Simulation summary

Ni₂GeSi (P2₁/m, #11), +2.4% biaxial strain parallel to (001), zero out-of-plane strain / MACE-MPA-0 (machine-learned potential) / elastic strain energy: 15.00 meV/atom / ⟨σ∥⟩ (tension positive): 7.317 GPa